Compound & Theory & Volume [Å³/atom] \\
\hline
K2NiF4-type rubidium tetrafluoromanganate(II) & PBEsol & 17.4 \\